DFT results

Crystal & Symmetry & Case & Theory & Remark & Result \\
\hline
Pd$_2$Rb$_4$SeS$_3$ & Cm & - & DFT-HSE06 & - & bulk modulus B$_0$ 32 GPa \\
Cd$_2$Sn$_2$As$_2$BiSb & C2 & under uniaxial strain of +1.2% in the [100] direction & DFT-r2SCAN & - & volume 32.3 Å³/atom \\
Ga$_3$MgBa & I-4m2 & - & OFR2 & - & volume 22.9 Å³/atom \\
Ti$_4$N & Cmmm & - & DFT-HSE06 & without LO-TO splitting & highest-frequency Γ mode without LO–TO splitting 605 cm^-1 \\